DFT results

tetragonal SrMgRh₂Ge₂ in P4mm, No. 99, gallium-for-germanium substitution (Ga_Ge) (site 1 of 2), 1 of 8 replaced / r²SCAN / substitution energy E_sub 0.00 eV